TiNiGe2 (space group P4/nmm), (101) surface, 10.1 Å film by hybrid DFT (HSE06) (remark: doubtful: it includes the strain energy of another functional's geometry) -> surface energy γ 1.64 J m-2